Calculated properties

formula	space group	theory	enthalpy of formation [eV atom⁻¹]
Ba4Sc2Hf2O11	P4/mmm	DFT-r2SCAN	-3.5
Cs6RhPd23Te12	#8	DFT-r2SCAN	-0.5
RhSn	#198	DFT-r2SCAN	-0.5
CsZr4O3N3	#11	DFT-r2SCAN	-2.4